Computed values

crystal  symmetry  method  Th 6d orbital occupancy per atom  occupied Th 6d band center relative to the valence band maximum [eV]  Th 5f orbital occupancy per atom  occupied Th 5f band center relative to the valence band maximum [eV]  Ru 4d orbital occupancy per atom  occupied Ru 4d band center relative to the valence band maximum [eV]
ThRu4Sb12  Im-3  DFT (r2SCAN)  2.5  -3.39  0.7  -1.45  7.6  -2.35